Calculated properties

crystal & symmetry & system & functional & remark & result \\
\hline
Al3Ir & P6_3/mmc & free-standing (10-10) slab, 1.2 nm thick,, 10 atomic layers, Al-terminated on both sides, T = 300 K, transport along [1-210] & r2SCAN meta-GGA & not checked against measurements; partly reconstructed from the ideal cut & G_ball/W (ΔEF = -0.2 eV) 5.36 G₀/nm; G_ball/W (ΔEF = -0.1 eV) 5.08 G₀/nm; G_ball/W (ΔEF = +0.1 eV) 5.31 G₀/nm; G_ball/W (ΔEF = +0.2 eV) 5.18 G₀/nm \\
wurtzite gallium nitride & P6_3mc & Fe_Ga–S_N complex, ground-state structure at each charge state q & HSE06 hybrid DFT & not checked against measurements & donor level (0/1+) above Ev 1.88 eV; pressure coefficient of the energy separation from the VBM up to the (+1/0) level 4 meV/GPa; linear pressure coefficient of E_CBM − ε(+1/0) 34 meV/GPa \\
hydroxylated α-cristobalite SiO2(101) (single silanols, 4.9 OH/nm²) & - & band of the O-H stretch of weakly hydrogen-bonded OH bonded to Si (mixed with the O-H stretch of OH bonded to Si; one mode per cell) at the reacting site after the step B-O-H* + HfCl4 → B-O-HfCl3* + HCl (earlier: BCl3 binds at O-H and loses Cl as HCl, then H2O replaces the grafted group's Cl with OH, releasing HCl (twice)), in-plane cell area of 1.6 nm² & rev-vdW-DF2 & such values missed their lab check in r2SCAN+rVV10; the product may have lower forms & ν̃_harm 3628 cm-1 \\
gas-phase dissociative ionization e⁻ + c-C4H3F5 → C4H3F4 (SMILES F[C]1CC(F)C1(F)F) + F⁺ + 2 e⁻ & - & parent molecule: 1,1,2,2,3-pentafluorocyclobutane & CCSD(T)//ωB97X-D3(BJ) & - & thermochemical threshold at 0 K 22.42 eV \\
amorphous oxide of In and Zn in the atomic ratio 2:1 & - & O atom (neighbours Zn at 2.05 Å (which has 5 O), In at 2.07 Å (5 O), In at 2.20 Å (5 O), In at 2.38 Å (6 O); 3.78 Å from the defect) at an O vacancy (charge 0; the missing O was bonded to 3 In and 1 Zn; nearest metals Zn at 1.8 Å, In at 1.8 Å, In at 2.5 Å, In at 2.7 Å and Zn at 3.8 Å) & LAK ΔSCF on r2SCAN geometries & not checked against measurements; a learned potential made the glass & core-electron binding energy shift ΔCEBE of O 1s from the O mean in the defect-free film 0.15 eV \\
CH3CH2OH* → CH3CHOH* + H* on Ru(0001) precovered with 2.9 PF3/nm² & - & in-plane cell area 1.02 nm² & RPBE//rev-vdW-DF2 & any barrier to entering the layer is left out & transition-state level on the energy profile, with the gas-phase reactant as zero 0.82 eV \\
clean (110) facet of RuO2 & - & ordered monolayer of the thiol C8H18S (R-SH → RS* + H*, R = octyl, H* on a surface anion) & r2SCAN+rVV10 on rev-vdW-DF2 geometries & this kind of calculation missed its lab check; r2SCAN+rVV10's magnetism here may be an artefact; at one density or more, a packing that reacted further is lower, so the layer may not last; at one density or more, without spin, though the layer may be magnetic & optimal packing density among 2.55, 3.4 and 5.1 (lowest energy per molecule) 2.55 molecules/nm² \\
hydroxylated α-Al2O3(0001) surface (15.3 bridging OH nm⁻²) & - & reaction O-H* + Ni(iPr-amd)2 → O-Ni(iPr-amd)* + HiPr-amd (first ligand exchange; iPr-amd = N,N'-diisopropylacetamidinato), A = 1.37 nm² per surface cell & r2SCAN+rVV10 & not checked against measurements & precursor-state adsorption energy before reaction (negative = bound) -1.48 eV; overall reaction energy, from separated reactants to separated products -0.15 eV; overall reaction energy at the best site found, separated reactants to separated products -0.68 eV; product-complex energy relative to the separated reactants (products adsorbed, not yet desorbed) -1.39 eV; desorption energy E_des (gaseous product) 1.24 eV \\
m-hafnium oxide & - & Ti_Hf–Y_Hf complex, charge -1, atom: O with 1 Ti at 1.82 Å, 1 Hf at 2.15 Å and 1 Y at 2.24 Å, 1.8 Å from the defect & HSE06 ΔSCF on r2SCAN geometries & such values missed their lab check & oxygen 1s core-electron binding energy minus its value at the same site in the defect-free lattice -0.18 eV; O 1s core-level shift with respect to the site-averaged pristine bulk value -0.44 eV \\
reaction Co(acac)2* → Co(CH3C(O)CHC(CH2)O)(acac)* + H* on Co/Si-terminated CoSi(100) precovered with 14.1 Si per nm² & - & 1.56 nm² cell, acac: acetylacetonate & harmonic transition-state theory on rev-vdW-DF2 & this method missed its lab check on clean surfaces' barriers; the surface itself rearranges; may be too fast, as any rise to the separated fragments isn't counted & log10 of the reaction probability per gas-surface collision at 300 °C 0.0 \\
Mg substituting for Co at the Σ11 (113)[1-10] symmetric tilt grain boundary in fluorite CoSi2 & - & one solute atom per 0.94 nm² & RPBE & not checked against measurements & segregation energy from its most stable form, off the lattice sites beside an empty Co site, in bulk CoSi2 (negative if bound) (most stable site) -2.22 eV \\
the transition state of the gas-phase oxidative addition Rh(C2H4)2(acac) + CH3CH2I → Rh(C2H4)2(C2H5)(acac)I & - & singlet path; acac: acetylacetonate & ωB97X-D3(BJ) & - & breaking C–I bond length 2.56 Å; bond order (Mayer) of the C–I bond undergoing cleavage 0.56; incipient Rh–C bond distance 2.57 Å; Rh–C Mayer bond order (forming bond) 0.39; incipient Rh–I bond distance 2.67 Å; Rh–I Mayer bond order (forming bond) 0.67 \\
beta-gallium oxide & - & Be_Ga–Zr_Ga complex, charge +1, spin 1/2, on the Ga site with 4 O at a mean 1.84 Å and the Ga site with 6 O at a mean 2.00 Å, about C1 symmetry, nucleus: Ga with 4 O at 1.83 to 1.88 Å, 3.35 Å from the atom with the most spin & r2SCAN on HSE06 geometries & the isotropic part lacks core polarization; in a test radical the isotropic part was over 25% off the all-electron value & isotropic hyperfine parameter a(⁶⁹Ga) -7.29 MHz; anisotropic part (A∥ − a_iso)/2 of the ⁶⁹Ga hyperfine interaction 0.38 MHz \\
W(001)/Hf0.5Zr0.5O2 (orthorhombic)/W(001) + 6.0 O/nm² & - & W atom (bonded to 1 H at 1.86 Å and 10 W at 2.69 to 3.28 Å; bonded to the added H; 3.1 Å into the electrode from the electrode's outer plane that the polarization points towards) at interstitial H (3.1 Å into the electrode from the electrode's outer plane that the polarization points away from) in a stack & LAK ΔSCF on r2SCAN geometries & atoms' shifts narrowly missed their lab check; one small model of the interface; the stack has a lower, rebuilt form & W 4f7/2 XPS peak position in binding energy (EF = 0, calibrated to one measured peak) 31.19 eV; shift in the tungsten 4f binding energy from its average in the interior of the electrode in the structure without the defect 0.15 eV \\
bare Rh(111) & - & band of the in-plane vibration of H bonded to three Rh (the lower in wavenumber of 2 such; one mode per cell) at the reacting site after the step N2H4 → NHNH2* + H* (N2H4 dissociates at a bond to H), 1.0 nm² cell & r2SCAN+rVV10 & not checked against measurements; the product may have lower forms & IR band intensity per simulation cell (electric field along the surface normal) 0.0 km/mol \\
hexagonal La2O3 & P-3m1 & Al on La's site next to Zr on La's site, charge 0, spin 1/2, about Cs symmetry, nucleus: Al with 4 O at 1.78 to 1.84 Å, 1 Zr at 3.12 Å and 2 La at 3.23 Å, part of the defect, 3.12 Å from the atom with the most spin & DD-PBE0 on HSE06 geometries & this charge is never the stable one; the isotropic part lacks core polarization & ²⁷Al isotropic hyperfine coupling constant 44.3 MHz; b(²⁷Al) = (A∥ − A_iso)/2 0.62 MHz \\
zincite (zinc oxide) & - & Ag_Zn–Mg_Zn complex, charge +1, spin 1, about C1 symmetry, nucleus: Zn with 4 O at 1.95 to 2.03 Å, 3.31 Å from the atom with the most spin & r2SCAN on HSE06 geometries & the isotropic part lacks core polarization & isotropic hyperfine coupling constant of ⁶⁷Zn -5.42 MHz; ⁶⁷Zn anisotropic hyperfine constant b (A∥ = a + 2b) -0.58 MHz \\
LiF(100) facet & - & ligand transfer F* + SnCl4 → Cl* + SnFCl3, which hands Cl to a top Li atom (originally bonded to 5 F), surface area of 1.18 nm² per cell & ωB97M-V//r2SCAN+rVV10 & r2SCAN+rVV10 missed its lab check on barriers; no saddle was found & reaction barrier with respect to the adsorbed reactant 1.10 eV; largest cumulative energy rise from any state to a later one on the reaction and desorption pathway 1.10 eV \\
amorphous Ga-Zn oxide (Ga:Zn = 5:1) & - & O atom (bonded to 3 Ga; 3.43 Å from the defect) at an O vacancy (charge +2; the missing O was bonded to 2 Ga and 1 Zn; nearest metals Ga at 2.1 Å, Ga at 2.5 Å, Zn at 2.6 Å, Ga at 2.9 Å and Ga at 3.3 Å) & r2SCAN meta-GGA & not checked against measurements; a learned potential made the glass; includes a lasting rearrangement of the glass; without the cell's charged background, about 0.2 eV higher per unit of positive charge; with the core hole its sign may differ & initial-state oxygen 1s core-electron binding energy minus its mean value in the film without defects 0.15 eV; initial-state chemical shift of the O 1s XPS binding energy from the same atom's defect-free value -0.06 eV \\
amorphous In-Zn oxide (In:Zn = 1:1) & - & H atom (neighbours In at 1.80 Å (which has 5 O); nearest O at 2.74 and 2.76 Å) at interstitial H (charge -1; as H on metal; nearest metals In at 1.8 Å, In at 2.7 Å, Zn at 2.9 Å, In at 2.9 Å and Zn at 3.5 Å) & HSE06 on r2SCAN geometries & such values missed their lab check, which had only other elements; a learned potential made the glass; the structure isn't a minimum in HSE06; usually not the lowest form at this charge & ²H C_Q 0.050 MHz; quadrupole asymmetry parameter η 0.02 \\
the gas-phase protolysis TiF4 + CH3CH2OH → Ti(CH3CH2O)F3 + HF & - & - & CCSD(T)//ωB97X-D3(BJ) & the same calculation in ωB97M-V missed its lab check on transition metals' reaction enthalpies & heat of reaction ΔH at 298 K 8.2 kJ mol⁻¹ \\
amorphous InGaZnO4 surface carrying 6.9 × 10¹⁴ OH/cm² & - & band of the rock of CH3 bonded to C (the 2nd highest in wavenumber of 3 such; 2 modes per cell) at the reacting site before the step O-SiH2(NHtBu)* + H2O → O-SiH2(OH)* + tBuNH2 (earlier: SiH2(NHtBu)2 binds at O-H and loses NHtBu as tBuNH2), in-plane cell area of 1.2 nm² & DFT (PBEsol) & such values missed their lab check in r2SCAN+rVV10; one small patch, and a learned potential made the glass & mean harmonic wavenumber weighted by IR intensity 1014 cm-1 \\
ordered In0.25Al0.75P & P-43m & Mg_In center, ordered alloy & r2SCAN with HSE06 band edges & this method missed its lab check & highest thermodynamically stable charge state 0.00 e; lowest value of q among the stable charge states -1 e \\
bare (110) face of NiAl & - & C atom (in a molecule with no bond to the surface; bonded to 3 H and C) of intact adsorbed Pt(MeCp)Me3, areal coverage of 1.08 per square nanometer & PBEsol ΔSCF on r2SCAN+rVV10 geometries & its lab check passed, but had no case like this & C 1s core-level binding energy (CLBE, Fermi-level reference, aligned to one measured peak) 284.82 eV \\
niobium & Im-3m & tensile axis ∥ [111], all other σij = 0 & r2SCAN meta-GGA & past the first instability in r2SCAN & shortest Nb–Nb bond length at peak stress among bonds present in the unstrained crystal 2.78 Å; length of the longest original Nb–Nb bond at the stress maximum 3.90 Å \\
amorphous oxide of Ga and Zn in the atomic ratio 2:1 & - & O atom (bonded to 2 Ga and 1 Zn; 2.34 Å from the defect) at interstitial H (charge +1; as a hydroxyl; nearest metals Zn at 2.4 Å, Ga at 2.4 Å, Ga at 2.6 Å, Zn at 2.6 Å and Ga at 2.8 Å) & HSE06 on r2SCAN geometries & such values missed their lab check; a learned potential made the glass; includes a lasting rearrangement of the glass & ¹⁷O quadrupole coupling C_Q (eQV_zz/h) 6.12 MHz \\
zero-bias junction of w-Al0.67Sc0.33N(0001) with Ti-terminated TiN(111) on both sides & - & 8 cation planes thick, ordered alloy with zigzag chains of the rarer cation, rock-salt TiN strained to fit the film, single domain, with Y in place of all the outermost cations at its top interface, polarized away from the top interface, planes counted from the interface that the polarization points away from & r2SCAN+rVV10 & not checked against measurements; the electrode is strained by up to 5.6% & out-of-plane polar off-centering of cations relative to anions in cation plane 1 1.31 Å; out-of-plane polar off-centering of cations relative to anions in cation plane 2 0.71 Å; out-of-plane polar off-centering of cations relative to anions in cation plane 3 0.57 Å; out-of-plane polar off-centering of cations relative to anions in cation plane 4 0.56 Å; out-of-plane polar off-centering of cations relative to anions in cation plane 5 0.57 Å; out-of-plane polar off-centering of cations relative to anions in cation plane 6 0.57 Å \\
elementary step H2* → 2H* on Ir(111) with a N precoverage of 5.8 × 10¹⁴ atoms/cm² & - & in-plane cell area 1.03 nm² & harmonic transition-state theory on rev-vdW-DF2 & this method missed its lab check on clean surfaces' barriers; a stray imaginary mode, so a lower structure may lie near; the saddle is mainly another motion than the bond's breaking & lg(k_fwd/s⁻¹) at 200 °C 11.2; lg(k_fwd/s⁻¹) at 300 °C 11.3; lg(k_fwd/s⁻¹) at 400 °C 11.3 \\
tetragonal germanium dioxide & - & Al_Ge–Ga_Ge complex, ground-state structure at each charge state q & HSEsol & the pair may not be bound; not checked against measurements & minimum eigenvalue of the elastic dipole tensor P(q = -2), electron chemical potential at the VBM (positive for a defect that expands the host) 5.5 eV; intermediate principal component of the defect elastic dipole in charge state -2, Fermi energy at the valence-band maximum, positive for a defect that expands the host 6.0 eV; largest principal value of the elastic dipole tensor in charge state -2 with the Fermi level at the VBM (positive for lattice expansion) 6.9 eV \\
amorphous oxide of In and Zn in the atomic ratio 1:2 & - & In atom (bonded to 5 O; to 6 O without the defect; 3.57 Å from the defect) at interstitial H (charge -1; as H on metal; nearest metals Zn at 1.6 Å, Zn at 1.7 Å, Zn at 3.2 Å, Zn at 3.2 Å and Zn at 3.2 Å) & LAK on r2SCAN geometries & such values missed their lab check, which had only other elements; a learned potential made the glass; usually not the lowest form at this charge; the sign means little, as η is near 1 & ¹¹⁵In quadrupole coupling C_Q (eQV_zz/h) -213 MHz \\
scandium & P6_3/mmc & (10-11) facet, topmost Sc site, optimized 1×1 slab, 17.6 Å thick, cut between layers with spacing d = 2.10 Å & r2SCAN meta-GGA & a lower, probably false magnetic state was set aside & atomic displacement along the outward surface normal from the bulk-truncated position -0.15 Å; lateral atomic relaxation from the bulk-truncated position 0.01 Å; nearest-neighbour Sc-Sc distance 3.087 Å \\
Pb at the Σ3 (112)[1-10] symmetric tilt grain boundary of bcc Mo & - & 0.73 nm² per solute atom & r2SCAN meta-GGA & not checked against measurements & surface binding energy of the solute relative to a substitutional site in bulk Mo, negative for binding, at the most stable site on either fracture surface -3.78 eV \\